Calculated properties

| Compound | Case | Theory | Remark | log₁₀ of the forward reaction rate (s⁻¹) including zero-point energy at 125 °C | log₁₀ of the forward reaction rate (s⁻¹) including zero-point energy at 400 °C |
|---|---|---|---|---|---|
| Si_3≡C• defect near the interface of SiO2 on the polar faces of 4H-SiC | 0.8 Å into the 4H-SiC from interface 2, the C face, (000-1), of 4H-SiC against SiO2, total charge 0, reaction: C-H → bare C + H on a nearby anion | RPBE + transition-state theory with a kT/h prefactor | one path at one site in one model; the same calculation in HSE06 missed its lab check | -18.5 | -5.5 |